Calculated properties

[DFT (PBEsol)] AlGaInSb3 in P3m1, no. 156: formation energy from the elements = -0.08 eV atom⁻¹
[optB88-vdW] RuNiAl2 in P4/mmm (remark: doubtful: it includes the strain energy of another functional's geometry): formation energy from the elements = -0.68 eV atom⁻¹
[DFT (PBEsol)] Sn3GeTeS3Se4, 2D sheet: formation energy from the elements = -0.26 eV atom⁻¹
[PET-OMat-S+D3(BJ) (machine-learned potential)] cobalt antimony sulfide in P213, no. 198: formation energy from the elements = -0.51 eV atom⁻¹
[PBE+D3(BJ)] Cs2SiP2 in Ibam, no. 72 (remark: doubtful: it includes the strain energy of another functional's geometry): formation energy from the elements = -0.50 eV atom⁻¹
[SevenNet-l3i5 (machine-learned potential)] VZrTe8 in P422, no. 89: formation energy from the elements = -0.37 eV atom⁻¹
[DFT (PBEsol)] HfZrNbN3 in I4mm: formation energy from the elements = -1.69 eV atom⁻¹
[DFT (PBE)] Hf2TeSe3 in P-3m1 (remark: doubtful: it includes the strain energy of another functional's geometry): formation energy from the elements = -1.19 eV atom⁻¹
[DFT (PBEsol)] AlGa3P2As2 in Pm, no. 6: formation energy from the elements = -0.38 eV atom⁻¹
[rev-vdW-DF2] Mo3TaS6Se2 in Pm, no. 6: formation energy from the elements = -1.02 eV atom⁻¹
[rSCAN] Ni3Pt2 in C2/m, no. 12 (remark: doubtful: it includes the strain energy of another functional's geometry): formation energy from the elements = -0.09 eV atom⁻¹
[DFT (PBE)] Ga2InAs2Sb in P3m1, no. 156: formation energy from the elements = -0.18 eV atom⁻¹